compound & space group & system & method & result \\
\hline
In₄HgSe₃ & Pmn2₁ & (010) facet, 8.0 Å film & r²SCAN+D4 & electron affinity 3.6 eV \\
CdHgSSe & P3m1 & (11-20) facet, 6.3 Å film & HSEsol & ionization energy 6.3 eV \\